DFT results

[GGA-PBE] Cu3AsP2Cl2 in Fmm2: longest distance from As to its first shell of neighbours = 2.293 Å
[GGA-PBE] Ga₂BAs₃ in Imm2, ε_biax = -3% in the (010) plane: longest distance from As to its first shell of neighbours = 2.467 Å, strain normal to the (010) plane = 1.609 %
[GGA-PBE] Al₇P₃As₄ in C2, ε_biax = +2% in the (001) plane: longest distance from As to its first shell of neighbours = 2.508 Å, strain normal to the (001) plane = -1.491 %
[GGA-PBE] MnP-type cobalt arsenide, ε_biax = -1.5% in the (001) plane: longest distance from As to its first shell of neighbours = 2.514 Å, strain normal to the (001) plane = 1.641 %
[GGA-PBE] Al₇PAs₆ in Imm2, ε_biax = -1% in the (001) plane: longest distance from As to its first shell of neighbours = 2.478 Å, strain normal to the (001) plane = 0.942 %
[GGA-PBE] In₃PAsSb in Cm, ε_biax = +1.5% in the (001) plane: longest distance from As to its first shell of neighbours = 2.713 Å, strain normal to the (001) plane = -1.284 %
[GGA-PBEsol] LaFe₂AsN in Cmcm, ε_biax = -1% in the (100) plane: longest distance from As to its first shell of neighbours = 2.435 Å, strain normal to the (100) plane = 0.869 %
[r²SCAN] Mg3Sb2As2P2 in Cmm2, -0.5% uniaxial strain along [010]: longest distance from As to its first shell of neighbours = 2.786 Å, mean transverse strain = 0.183 %
[GGA-PBEsol] In7NP3As3 in Imm2, +1.5% biaxial strain in the (001) plane: longest distance from As to its first shell of neighbours = 2.617 Å, strain normal to the (001) plane = -1.838 %
[GGA-PBEsol] copper manganese arsenide (CuMnAs) in Pmm2, ε_biax = +0.5% in the (001) plane: longest distance from As to its first shell of neighbours = 2.633 Å, strain normal to the (001) plane = -0.288 %
[GGA-PBEsol] Ga2PAs in Pmn21, -1% biaxial strain in the (001) plane: longest distance from As to its first shell of neighbours = 2.440 Å, strain normal to the (001) plane = 0.900 %
[GGA-PBEsol] In4GaP4As in Cm, +1% biaxial strain in the (001) plane: longest distance from As to its first shell of neighbours = 2.629 Å, strain normal to the (001) plane = -1.003 %
[rev-vdW-DF2] Sn₂AsBr in Amm2: longest distance from As to its first shell of neighbours = 2.639 Å
[GGA-PBEsol] InAl₃NAs₃ in Cm, ε_biax = +1% in the (001) plane: longest distance from As to its first shell of neighbours = 2.663 Å, strain normal to the (001) plane = -1.177 %
[GGA-PBE] Ca₂Mg₄AsBi₃ in Cm, +2.4% uniaxial deformation along [001]: longest distance from As to its first shell of neighbours = 2.791 Å, mean transverse strain = -0.595 %
[PBE+D3(BJ)] AsSb3Se3Te3 in Cm, at 6 GPa: longest distance from As to its first shell of neighbours = 2.675 Å, change in volume = -12.96 %
[GGA-PBE] In5AlP2As4 in Pm, -2.4% biaxial strain in the (001) plane: longest distance from As to its first shell of neighbours = 2.661 Å, strain normal to the (001) plane = 1.280 %
[GGA-PBE] ordered Ta₀.₅Nb₀.₅As₀.₅P₀.₅ in Imm2, ε_biax = -2% in the (001) plane: longest distance from As to its first shell of neighbours = 2.619 Å, strain normal to the (001) plane = 2.041 %
[GGA-PBE] ordered NbAs₀.₅P₀.₅ in Imm2, ε_biax = +1% in the (001) plane: longest distance from As to its first shell of neighbours = 2.635 Å, strain normal to the (001) plane = -0.923 %
[GGA-PBE] ordered In₀.₄Ga₀.₆P₀.₆As₀.₄ in Cm, ε_biax = -0.75% in the (100) plane: longest distance from As to its first shell of neighbours = 2.663 Å, strain normal to the (100) plane = 0.459 %
[GGA-PBEsol] InGaAsSb in Pm, -4.5% biaxial strain in the (010) plane: longest distance from As to its first shell of neighbours = 2.623 Å, strain normal to the (010) plane = 3.820 %
[GGA-PBEsol] MnP-type FeAs in Pnma, +0.8% biaxial strain in the (001) plane: longest distance from As to its first shell of neighbours = 2.455 Å, strain normal to the (001) plane = -0.638 %
[GGA-PBEsol] ZnSnPAs in I2₁2₁2₁, +1.5% uniaxial deformation along [001]: longest distance from As to its first shell of neighbours = 2.607 Å, mean transverse strain = -0.496 %
[GGA-PBEsol] LuSbAs in C2, +1.5% uniaxial strain along [010]: longest distance from As to its first shell of neighbours = 3.225 Å, mean transverse strain = -0.463 %